Computed values

Q: What does DFT (r2SCAN) give for a hole-induced peroxide defect (self-trapped holes, net charge +2) in underdense amorphous InGaZnO₄ (4.75 g/cm³) (within a few Å of an O atom contributing to the VBM, initially fourfold coordinated by Zn (2.00, 2.07, 2.18 Å) and In (2.20 Å)) (remark: a learned potential made the glass; not checked against measurements, and a related check on crystals missed; one site in one model; the holes would rather be in the valence band)?
A: The charge-state transition level (0/+2) under the CBM is 1.89 eV and the charge-state transition level (0/+2) referenced to the VBM is -0.39 eV.